DFT results

AgTi4SnC2 [P-6m2] | rev-vdW-DF2 (remark: doubtful: it includes the strain energy of another functional's geometry) | energy of formation: -0.67 eV per atom
monoclinic Cs3BS2O [Pm, no. 6] | MACE-MPA-0 (machine-learned potential) | energy of formation: -1.35 eV per atom
tetragonal Au4MnHf [P4/mmm, no. 123], under an applied pressure of 4 GPa | HSE06 | lowest optical phonon at the zone centre (negative if imaginary): 65.18 cm⁻¹
monoclinic Al2NiCo [Cm, no. 8] | PBEsol | density of states within about 0.2 eV of the Fermi level: 0.561 states/eV per atom | mean Fermi velocity: 3.204 10⁵ m/s | shear modulus (Hill average): 91.66 GPa | Young's modulus (Hill average): 233.8 GPa | Drude plasma energy (mean over directions): 4.090 eV | resistivity times mean free path, ρλ (mean over directions): 11.96 10⁻¹⁶ Ω m²